Task: estimate the LAK on r²SCAN geometries result for an O atom (bonded to 1 In and 2 Ga; 2.78 Å from the defect) at an O vacancy holding one H (charge +1; as H on metal; the missing O was bonded to 1 In and 2 Ga; nearest metals Ga at 1.8 Å, In at 2.3 Å, Ga at 3.0 Å, Ga at 3.6 Å and Ga at 3.7 Å) in amorphous ternary oxide containing indium and gallium in a mole ratio of 1 to 5 (remark: such values missed their lab check; a learned potential made the glass; includes a lasting rearrangement of the glass).
Answer: ¹⁷O quadrupolar coupling constant C_Q 5.10 MHz

Task: estimate the LAK on r²SCAN geometries result for an O atom (bonded to 2 In and 1 Ga; 2.72 Å from the defect) at an O vacancy (charge +2; the missing O was bonded to 2 In and 2 Ga; nearest metals In at 1.8 Å, Ga at 2.1 Å, In at 2.2 Å, Ga at 2.6 Å and Ga at 3.4 Å) in amorphous In-Ga oxide (In:Ga = 2:1) (remark: such values missed their lab check; a learned potential made the glass; includes a lasting rearrangement of the glass).
Answer: ¹⁷O quadrupolar coupling constant C_Q 4.02 MHz

Task: estimate the r²SCAN result for an O atom (bonded to 3 Ga; 3.82 Å from the defect) at interstitial H (charge -1; as H on metal; nearest metals Ga at 1.7 Å, Ga at 1.8 Å, Ga at 2.8 Å, Ga at 3.0 Å and Ga at 3.6 Å) in amorphous ternary oxide containing gallium and zinc in a mole ratio of 5 to 1 (remark: such values missed their lab check; a learned potential made the glass; usually not the lowest form at this charge; includes a lasting rearrangement of the glass).
Answer: ¹⁷O quadrupolar coupling constant C_Q 5.00 MHz and EFG asymmetry parameter η 0.57

Task: estimate the HSE06 on r²SCAN geometries result for an O atom (bonded to 3 In; 3.29 Å from the defect) at interstitial H (charge -1; as H on metal; nearest metals In at 1.9 Å, In at 2.0 Å, In at 2.8 Å, In at 3.3 Å and In at 3.6 Å) in glassy In$_{2}$O$_{3}$ (remark: such values missed their lab check; a learned potential made the glass; usually not the lowest form at this charge).
Answer: ¹⁷O quadrupolar coupling constant C_Q 5.56 MHz

Task: estimate the HSE06 on r²SCAN geometries result for an O atom (bonded to 1 In and 3 Zn; 3.52 Å from the defect) at interstitial H (charge +1; as a hydroxyl; nearest metals In at 2.7 Å, In at 2.8 Å, Zn at 2.8 Å, Zn at 2.8 Å and Ga at 3.1 Å) in amorphous In-Ga-Zn oxide (In:Ga:Zn = 2:1:3) (remark: such values missed their lab check; a learned potential made the glass; includes a lasting rearrangement of the glass).
Answer: ¹⁷O quadrupolar coupling constant C_Q -1.87 MHz

Task: estimate the r²SCAN result for an O atom (bonded to 1 Ga and 3 Zn; 3.38 Å from the defect) at an O vacancy (charge 0; the missing O was bonded to 4 Zn; nearest metals Zn at 1.4 Å, Zn at 1.4 Å, Zn at 1.7 Å, Zn at 3.1 Å and Zn at 3.4 Å) in amorphous ternary oxide containing gallium and zinc in a mole ratio of 1 to 2 (remark: such values missed their lab check; a learned potential made the glass; the sign means little, as η is near 1).
Answer: ¹⁷O quadrupolar coupling constant C_Q -1.91 MHz and EFG asymmetry parameter η 0.92

Task: estimate the LAK on r²SCAN geometries result for an O atom (bonded to 2 In and 1 Zn at 1.89 to 2.13 Å) in amorphous multicomponent oxide with In, Ga and Zn cations in a mole ratio of 3:1:1 (defect-free quenched configuration #6) (remark: such values missed their lab check; a learned potential made the glass).
Answer: ¹⁷O quadrupolar coupling constant C_Q 4.47 MHz

Q: What does LAK on r²SCAN geometries give for an O atom (bonded to 2 Ga and 1 Zn at 1.83 to 1.90 Å) in amorphous multicomponent oxide with In, Ga and Zn cations in a mole ratio of 1:4:1 (defect-free quenched configuration #6) (remark: such values missed their lab check; a learned potential made the glass)?
A: The ¹⁷O quadrupolar coupling constant C_Q is 4.64 MHz.

Q: What does LAK on r²SCAN geometries give for an O atom (bonded to 3 In and 2 Zn; 2.65 Å from the defect) at an O vacancy (charge +2; the missing O was bonded to 1 In, 1 Ga and 2 Zn; nearest metals Zn at 1.9 Å, Zn at 2.2 Å, Ga at 2.4 Å, In at 2.6 Å and Zn at 3.1 Å) in amorphous multicomponent oxide with In, Ga and Zn cations in a mole ratio of 5:1:6 (remark: such values missed their lab check; a learned potential made the glass)?
A: The ¹⁷O quadrupolar coupling constant C_Q is 3.27 MHz.

Q: What does LAK on r²SCAN geometries give for an O atom (bonded to 4 Zn; 3.53 Å from the defect) at an O vacancy (charge +2; the missing O was bonded to 4 Zn; nearest metals Zn at 1.9 Å, Zn at 2.0 Å, Zn at 2.1 Å, Zn at 2.9 Å and Zn at 3.3 Å) in amorphous ternary oxide containing indium and zinc in a mole ratio of 1 to 5 (remark: such values missed their lab check; a learned potential made the glass)?
A: The ¹⁷O quadrupolar coupling constant C_Q is -2.50 MHz.

Task: estimate the LAK on r²SCAN geometries result for an O atom (bonded to 1 In and 2 Ga; 3.93 Å from the defect) at an O vacancy holding one H (charge -1; as H on metal; the missing O was bonded to 3 Ga; nearest metals Ga at 1.6 Å, Ga at 2.1 Å, Ga at 2.9 Å, In at 3.1 Å and In at 3.4 Å) in amorphous In-Ga oxide (In:Ga = 1:2) (remark: such values missed their lab check; a learned potential made the glass; metals trap two of the electrons, and in HSE06 such forms are almost never as stable as charge +1; includes a lasting rearrangement of the glass).
Answer: ¹⁷O quadrupolar coupling constant C_Q 4.57 MHz

Task: estimate the r²SCAN result for an O atom (bonded to 1 Ga and 2 Zn; 2.53 Å from the defect) at an O vacancy (charge 0; the missing O was bonded to 2 Ga and 1 Zn; nearest metals Ga at 1.4 Å, Ga at 1.7 Å, Zn at 2.3 Å, Ga at 3.1 Å and Ga at 3.1 Å) in amorphous Ga-Zn oxide (Ga:Zn = 2:1) (remark: such values missed their lab check; a learned potential made the glass).
Answer: ¹⁷O quadrupolar coupling constant C_Q 3.83 MHz and EFG asymmetry parameter η 0.78

Task: estimate the r²SCAN result for an O atom (bonded to 3 In and 1 Zn; 3.25 Å from the defect) at interstitial H (charge +1; as a hydroxyl; nearest metals Zn at 2.4 Å, Zn at 2.5 Å, In at 2.6 Å, Zn at 2.6 Å and Zn at 3.0 Å) in amorphous ternary oxide containing indium and zinc in a mole ratio of 2 to 1 (remark: such values missed their lab check; a learned potential made the glass).
Answer: ¹⁷O quadrupolar coupling constant C_Q 1.58 MHz and EFG asymmetry parameter η 0.35

Q: What does LAK on r²SCAN geometries give for an O atom (bonded to 2 In, 1 Ga and 1 Zn at 1.86 to 2.23 Å) in amorphous multicomponent oxide with In, Ga and Zn cations in a mole ratio of 3:2:1 (defect-free quenched configuration #4) (remark: such values missed their lab check; a learned potential made the glass)?
A: The ¹⁷O quadrupolar coupling constant C_Q is -1.94 MHz.

Q: What does LAK on r²SCAN geometries give for an O atom (bonded to 2 In and 1 Ga; 3.10 Å from the defect) at an O vacancy holding two H (charge +2; as one H on metal and a hydroxyl; the missing O was bonded to 2 Ga and 1 Zn; nearest metals Ga at 1.8 Å, Ga at 1.9 Å, Zn at 2.6 Å, Zn at 3.2 Å and Ga at 3.4 Å) in amorphous In-Ga-Zn oxide (In:Ga:Zn = 1:3:6) (remark: such values missed their lab check; a learned potential made the glass)?
A: The ¹⁷O quadrupolar coupling constant C_Q is 3.56 MHz.

Task: estimate the LAK on r²SCAN geometries result for an O atom (neighbours Zn at 1.91 Å (which has 4 O), Zn at 1.95 Å (3 O), Zn at 2.04 Å (4 O), Zn at 2.07 Å (4 O); 2.75 Å from the defect) at an O vacancy with one H 2.2 Å away (charge -1; as H on metal; the missing O was bonded to 2 Ga and 2 Zn; the metals nearest to the vacant site are Ga at 1.4 Å, Ga at 1.6 Å, Zn at 2.1 Å, Zn at 2.6 Å and Zn at 2.7 Å) in amorphous ternary oxide containing gallium and zinc in a mole ratio of 1 to 1 (remark: such values missed their lab check; a learned potential made the glass; metals trap two of the electrons).
Answer: ¹⁷O quadrupolar coupling constant C_Q 2.20 MHz and EFG asymmetry parameter η 0.79

Task: estimate the LAK on r²SCAN geometries result for an O atom (bonded to 2 In and 2 Zn at 2.00 to 2.22 Å) (the higher in coupling of 2 such) in amorphous In-Zn oxide (In:Zn = 1:2) (defect-free, quenched sample 7) (remark: such values missed their lab check; a learned potential made the glass).
Answer: ¹⁷O quadrupolar coupling constant C_Q 2.47 MHz

Task: estimate the HSE06 on r²SCAN geometries result for an O atom (bonded to 2 In and 2 Zn; 2.80 Å from the defect) at an O vacancy with one H 3.5 Å away (charge -1; as H on metal; the missing O was bonded to 2 In and 1 Zn; the metals nearest to the vacant site are In at 1.6 Å, Zn at 1.7 Å, Zn at 1.8 Å, In at 3.6 Å and Zn at 4.0 Å) in amorphous In-Ga-Zn oxide (In:Ga:Zn = 2:1:2) (remark: such values missed their lab check; a learned potential made the glass; metals trap two of the electrons, and in HSE06 such forms are almost never as stable as charge +1).
Answer: ¹⁷O quadrupolar coupling constant C_Q -1.46 MHz

Q: What does HSE06 on r²SCAN geometries give for an O atom (bonded to 4 Zn; 2.87 Å from the defect) at an O vacancy holding one H (charge -1; as H on metal; the missing O was bonded to 2 Ga and 1 Zn; nearest metals Ga at 1.6 Å, Zn at 2.0 Å, Ga at 2.9 Å, Zn at 3.0 Å and Zn at 3.3 Å) in amorphous ternary oxide containing gallium and zinc in a mole ratio of 1 to 5 (remark: such values missed their lab check; a learned potential made the glass; metals trap two of the electrons, and in HSE06 such forms are almost never as stable as charge +1)?
A: The ¹⁷O quadrupolar coupling constant C_Q is 2.49 MHz.

Q: What does LAK on r²SCAN geometries give for an O atom (bonded to 1 In, 1 Ga and 1 Zn; 3.57 Å from the defect) at interstitial H (charge +1; as a hydroxyl; nearest metals In at 2.7 Å, In at 2.8 Å, Zn at 2.9 Å, Zn at 2.9 Å and Ga at 3.1 Å) in amorphous In-Ga-Zn oxide (In:Ga:Zn = 1:1:2) (remark: such values missed their lab check; a learned potential made the glass)?
A: The ¹⁷O quadrupolar coupling constant C_Q is 3.59 MHz.

Task: estimate the r²SCAN with semicore states result for an O atom (bonded to 3 Ga at 1.82 to 2.19 Å) in glassy Ga$_{2}$O$_{3}$ (defect-free quenched configuration #6) (remark: such values missed their lab check; a learned potential made the glass; the sign means little, as η is near 1).
Answer: ¹⁷O quadrupolar coupling constant C_Q 4.74 MHz

Task: estimate the r²SCAN result for an O atom (neighbours In at 2.10 Å (which has 5 O), In at 2.18 Å (5 O), In at 2.35 Å (5 O), In at 2.38 Å (5 O); 2.6 Å from the defect) at an O vacancy holding two H (charge 0; as two H on metals; the missing O was bonded to 4 In; nearest metals In at 2.2 Å, In at 2.2 Å, In at 2.2 Å, In at 2.4 Å and In at 3.7 Å) in amorphous ternary oxide containing indium and gallium in a mole ratio of 3 to 1 (remark: such values missed their lab check; a learned potential made the glass).
Answer: ¹⁷O quadrupolar coupling constant C_Q -1.76 MHz and EFG asymmetry parameter η 0.35

Q: What does HSE06 on r²SCAN geometries give for an O atom (bonded to 2 In and 2 Zn; to 1 In and 2 Zn without the defect; 3.76 Å from the defect) at an O vacancy (charge 0; the missing O was bonded to 4 Zn; nearest metals Zn at 1.2 Å, Zn at 1.5 Å, Zn at 2.6 Å, Zn at 3.0 Å and Zn at 3.0 Å) in amorphous In-Zn oxide (In:Zn = 1:3) (remark: such values missed their lab check; a learned potential made the glass; it may ionize in a larger cell; includes a lasting rearrangement of the glass)?
A: The ¹⁷O quadrupolar coupling constant C_Q is -0.93 MHz.

Task: estimate the LAK on r²SCAN geometries result for an O atom (bonded to 2 Ga and 1 Zn at 1.83 to 1.92 Å) in amorphous multicomponent oxide with In, Ga and Zn cations in a mole ratio of 2:3:1 (defect-free quenched configuration #4) (remark: such values missed their lab check; a learned potential made the glass).
Answer: ¹⁷O quadrupolar coupling constant C_Q 4.44 MHz

Q: What does HSE06 on r²SCAN geometries give for an O atom (bonded to 3 In and 1 Zn; 2.91 Å from the defect) at an O vacancy holding one H (charge +1; as H on metal; the missing O was bonded to 2 In and 1 Zn; nearest metals Zn at 1.9 Å, In at 2.2 Å, In at 2.6 Å, Zn at 2.7 Å and In at 3.3 Å) in amorphous ternary oxide containing indium and zinc in a mole ratio of 5 to 1 (remark: such values missed their lab check; a learned potential made the glass; includes a lasting rearrangement of the glass)?
A: The ¹⁷O quadrupolar coupling constant C_Q is 4.81 MHz.

Task: estimate the LAK on r²SCAN geometries result for an O atom (bonded to 3 In at 2.09 to 2.11 Å) in amorphous multicomponent oxide with In, Ga and Zn cations in a mole ratio of 4:1:1 (defect-free quenched configuration #5) (remark: such values missed their lab check; a learned potential made the glass).
Answer: ¹⁷O quadrupolar coupling constant C_Q 4.15 MHz

Task: estimate the r²SCAN result for an O atom (bonded to 4 In; 3.01 Å from the defect) at an O vacancy holding two H (charge +2; as one H on metal and a hydroxyl; the missing O was bonded to 2 In and 1 Ga; nearest metals Ga at 1.8 Å, In at 2.3 Å, In at 2.9 Å, In at 3.7 Å and Ga at 3.7 Å) in amorphous ternary oxide containing indium and gallium in a mole ratio of 1 to 1 (remark: such values missed their lab check; a learned potential made the glass).
Answer: ¹⁷O quadrupolar coupling constant C_Q -2.06 MHz and EFG asymmetry parameter η 0.17